Calculated properties

Calculations on the etch step (*N)3Si(NH2) + HF(g) + NH3(g) → (*N)2SiF(NH2) + *NH + NH3(g) (HF breaking the Si-N back bond, with NH3 as the proton's relay) on β-Si3N4(10-10) with NH2 and NH coverages of 4.5 and 4.5 nm⁻² (lateral cell size: 1.32 nm²) with r2SCAN+rVV10 yield a length of the newly formed Si–F bond in the product of 1.62 Å and a length of the newly formed N–H bond in the product of 1.02 Å.